DFT results

Within r2SCAN with spin–orbit coupling, MnNiPdPt [Pmmm] is found to have a Mn orbital magnetic moment (spin quantization axis along b) of 0.011 μB, a Ni orbital magnetic moment (spin quantization axis along b) of 0.016 μB, a Pd orbital magnetic moment (spin quantization axis along b) of 0.017 μB, a Pt orbital magnetic moment (spin quantization axis along b) of 0.075 μB and an orbital contribution to the Mn magnetic moment with spins oriented along the a axis of 0.016 μB.